{"formula": "amorphous InGaZnO4 of low density (4.75 g/cm³)", "case": "O atom (neighbours Zn at 1.89 Å (which has 3 O), Ga at 1.92 Å (4 O), Ga at 2.13 Å (5 O), In at 2.22 Å (5 O); 1.81 Å from the defect) at an O vacancy (charge +2; the missing O was bonded to 1 In, 1 Ga and 2 Zn; nearest metals Zn at 2.0 Å, Ga at 2.1 Å, Zn at 2.1 Å, In at 2.9 Å and Zn at 3.1 Å)", "xc": "LAK on r2SCAN geometries", "remark": "such values missed their lab check; a learned potential made the glass", "¹⁷O NMR quadrupolar coupling parameter C_Q [MHz]": -1.78, "EFG asymmetry parameter η": 0.76}